formula & system & method & remark & minimum log10 ratio of the uptake rate on Ru(0001) to that on HfO₂ at 150 °C & orders of magnitude by which uptake on Ru(0001) is faster than on HfO₂ at 150 °C, upper limit \\
\hline
clean (0001) surface of ruthenium in comparison with amorphous HfO₂ bearing 6.7 OH per square nanometer & initial uptake of bis(ethylcyclopentadienyl)ruthenium after the inhibitor butylphosphonic acid (100 Pa; a layer with a one-molecule gap in each cell wherever it stays), P_prec = 10 Pa & transition-state theory on r²SCAN+rVV10 (no better than guessing on published processes) & this method missed its lab check on sticking probabilities; first steps on ideal surfaces, not a film's selectivity; one patch of a glass that a learned potential made; the limits are for a further step that takes 1 s or no time; this approach missed its lab check on selectivity; uptake on HfO2 is rough; uptake on Ru(0001) is rough & -19.6 & -4.2 \\